Crystal	Symmetry	Case	Theory	Remark	Result
Mo4GaSe8	F-43m	-	PW91	doubtful	density of states within about 0.4 eV of the Fermi level 0.382 states/eV per atom
ordered Hf0.5Zr0.5C	Imma	-	PBEsol	-	density of states within about 0.4 eV of the Fermi level 0.154 states/eV per atom; energy relative to the R-3m order 0.576 meV/atom
TaVSe5	Pmma	-	LDA	-	density of states within about 0.4 eV of the Fermi level 0.667 states/eV per atom; spin polarisation near the Fermi level 19.46 %; largest spin moment on one atom 0.819 μB
HfTi2V3N6	C2/m	+2% uniaxial strain along [001], other dimensions held	LDA	-	density of states within about 0.4 eV of the Fermi level 0.580 states/eV per atom
tungsten molybdenum vanadium sulfide (W2MoVS8)	Pmm2	uniaxial strain ∥ [001]: -1%	GFN1-xTB (tight binding)	-	density of states within about 0.4 eV of the Fermi level 0.428 states/eV per atom; energy relative to the unstrained cell 0.778 meV/atom; uniaxial stress, positive in tension -1.571 GPa
LiMg6MnO8	P4/mmm	+1% biaxial strain in the (100) plane	PBEsol	-	density of states within about 0.4 eV of the Fermi level 0.045 states/eV per atom; largest spin moment on one atom 3.179 μB; energy relative to the unstrained cell 1.689 meV/atom; mean in-plane stress, positive in tension 2.892 GPa
TiMn4Al8 intermetallic	I4/mmm	-	BLYP	-	density of states within about 0.4 eV of the Fermi level 0.818 states/eV per atom
Ba5Bi3 intermetallic	P63/mcm	uniaxial strain ∥ [1-100]: +2%, transverse dimensions constant	WC	doubtful	density of states within about 0.4 eV of the Fermi level 0.382 states/eV per atom
Hf6TaC4N3	R3m	-	PBEsol	-	density of states within about 0.4 eV of the Fermi level 0.212 states/eV per atom
rock-salt hafnium mononitride	-	-	PBE	-	density of states within about 0.4 eV of the Fermi level 0.291 states/eV per atom
L10 NiPt	-	NM calculation	PBE	doubtful	density of states within about 0.4 eV of the Fermi level 1.703 states/eV per atom
HfMoWTiO8	Pmmm	+2% biaxial strain in the (100) plane	revPBE	doubtful: the average over energy may be far from the value at the Fermi level itself, and can even change the other way	density of states within about 0.4 eV of the Fermi level 0.468 states/eV per atom